Simulation summary

| compound | symmetry | system | theory | remark | result |
|---|---|---|---|---|---|
| intermediate of the gas-phase ligand exchange Nb(N(CH3)2)5 + BH3 → NbH(N(CH3)2)4 + BH2N(CH3)2 | - | singlet, with both the old and the new bonds | PW6B95-D3(BJ)//ωB97X-D3(BJ) | not checked against measurements | enthalpy minus the summed enthalpies of the isolated reactants, all at 298 K -173.1 kJ mol⁻¹ |
| diamond cubic Si | Fd-3m | C on Si's site next to interstitial Cl, net spin 1 μB at charge 0 and 0 μB at charge -1, in a metastable form at charge -1 | HISS | one charge would lose its carrier to a band; such values missed their lab check | relaxation energy in charge state 0, from the equilibrium geometry of charge state -1 0.18 eV; Huang–Rhys factor in charge state 0, starting from the geometry of charge state -1 6.1; effective phonon energy at charge 0, 0/-1 configuration coordinate 29 meV; relaxation energy in charge state -1, from the equilibrium geometry of charge state 0 0.09 eV; Huang–Rhys factor in charge state -1, starting from the geometry of charge state 0 3.4; effective phonon energy at charge -1, 0/-1 configuration coordinate 28 meV |
| BN | F-43m | B on N's site, net spin 1 μB at charge +1 and 2 μB at charge 0 | r2SCAN meta-GGA | the spin is unsure; such values missed their lab check | relaxation energy in charge state +1, from the equilibrium geometry of charge state 0 0.64 eV; Huang–Rhys factor in charge state +1, starting from the geometry of charge state 0 6.8; effective phonon energy at charge +1, +1/0 configuration coordinate 84 meV; relaxation energy in charge state 0, from the equilibrium geometry of charge state +1 1.07 eV; Huang–Rhys factor in charge state 0, starting from the geometry of charge state +1 9.1; effective phonon energy at charge 0, +1/0 configuration coordinate 114 meV |
| gas-phase reaction MoCl6 + NH3 → MoCl5(NH2) + HCl | - | - | transition-state theory on PBE0-D3(BJ) | not checked against measurements; the barrier from the reactants' complex may be much higher | log10 of the effective first-order rate constant in s⁻¹ for 100 Pa of coreactant at 200 °C -2.2; log10 of the effective first-order rate constant in s⁻¹ for 100 Pa of coreactant at 300 °C -1.3; log10 of the effective first-order rate constant in s⁻¹ for 100 Pa of coreactant at 400 °C -0.6 |
| sinoite (Si₂N₂O) | - | Cuᵢ center, in the lowest form on its migration path | HSE06 hybrid DFT | the supercell may bias an open shell's anisotropy; not checked against measurements | lowest eigenvalue of the elastic dipole tensor in charge state 0 (positive for lattice expansion) 4.8 eV; intermediate eigenvalue of the elastic dipole tensor in charge state 0 (positive for lattice expansion) 4.9 eV; maximum eigenvalue of the elastic dipole tensor Pij for q = 0 (positive = expansive) 5.8 eV |
| H₃PO₄-assisted hydrolysis of the Si–Ge bond in the SiGe cluster model SiH₃-GeH₃ in aqueous solution | - | 3 further explicit waters, etchant at 1 mol/L, direct path with no adduct | LC-ωPBE-D3(BJ)/SMD//B3LYP-D4 | this method missed its lab check | complexation free energy at 25 °C (reactant complex minus separated reactants) 27.2 kJ mol⁻¹; ΔG‡(TS1) from separated reactants for Si–O formation, Si–Ge cleavage and H transfer at 25 °C 133.2 kJ mol⁻¹; G(intermediate) − G(separated reactants) at 25 °C (bond broken, new group on the center) 123.9 kJ mol⁻¹; Gibbs free energy of the product complex relative to the separated reactants at 25 °C -28.6 kJ mol⁻¹ |
| OH-covered wurtzite ZnO(0001) with 5.6 bridging OH groups per nm² | - | reaction O-Sn(iPr)(NMe2)2* + H2O → O-Sn(iPr)(NMe2)(OH)* + HNMe2 (co-reactant's ligand exchange; following O-H* + Sn(iPr)(NMe2)3 → O-Sn(iPr)(NMe2)2* + HNMe2; the grafted Sn is bonded to one O and one OH of the surface), 1.08 nm² cell | rev-vdW-DF2//r²SCAN+rVV10 | r2SCAN+rVV10 missed its lab check on barriers; a higher saddle may lie on the way; a lower path may exist; the barrier may be largely the molecule's release from another site; the polar slab has an unscreened field | energy barrier measured from the adsorbed state 1.01 eV; ΔETS with reactants at infinite separation as reference -0.04 eV; activation energy of the reverse reaction starting from the adsorbed products 0.90 eV |
| wurtzite AlN | P6₃mc | Si_Al-Zr_Al associate, charge +1, spin 1/2, about C1 symmetry, nucleus: N with 1 Si at 1.73 Å, 2 Al at 1.91 to 1.92 Å and 1 Zr at 2.16 Å, 2.16 Å from the atom with the most spin | HSE06 hybrid DFT | - | site-projected net spin of p character (PAW sphere) 0.005 electrons |